According to r2SCAN+rVV10, a loss peak (mostly the Si-O stretch of O bonded to Al and Si) in the infrared difference spectrum (after less before, reacting groups only, field normal to the surface, 20 cm-1 line width) of the step Al-O-H* + HfCl4 → Al-O-HfCl3* + HCl (earlier: AlMe3 monomer binds at O-H and loses Me as CH4, then H2O replaces the grafted group's Me with OH, releasing CH4 (twice)) on (101) surface of α-cristobalite SiO2 with 4.9 Q³ silanols/nm² (A_cell = 1.6 nm²) (remark: such values missed their lab check in r2SCAN+rVV10; the product may have lower forms) has a harmonic frequency of 1111 cm^-1. According to r2SCAN+rVV10, the band of the symmetric C-H stretch of CH2 bonded to Al and C (one mode per cell) at the reacting site after the step O-H* + AlEt3 → O-AlEt2* + C2H6 on (-111) facet of monoclinic HfO2 hydroxylated to 2.3 terminal and 2.3 bridging OH sites per nm² (A_cell = 1.3 nm²) (remark: such values missed their lab check in r2SCAN+rVV10; the product may have lower forms) has a harmonic frequency of 2981 cm^-1, a 0→1 transition wavenumber (Morse oscillator estimate) of 2849 cm^-1 and a harmonic wavenumber after deuteration (H → D) of 2167 cm^-1.